Simulation summary

compound; case; method; remark; O 1s chemical shift in binding energy, referenced to the average of all O sites in the defect-free film [eV]
low-density a-InGaZnO4 (ρ = 5.53 g/cm³); "O atom (neighbours Zn at 1.87 Å (which has 4 O), Zn at 1.99 Å (5 O), In at 2.02 Å (5 O); 3.66 Å from the defect) at an O vacancy holding one H (charge -1; as H on metal; the missing O was bonded to 1 Ga and 2 Zn; nearest metals Zn at 1.8 Å, Zn at 2.5 Å, Ga at 2.7 Å, Zn at 3.4 Å and Ga at 3.8 Å)"; r2SCAN ΔSCF; "not checked against measurements; a learned potential made the glass; metals trap two of the electrons, and in HSE06 such forms are almost never as stable as charge +1; without the cell's charged background, about 0.2 eV higher per unit of positive charge"; -1.02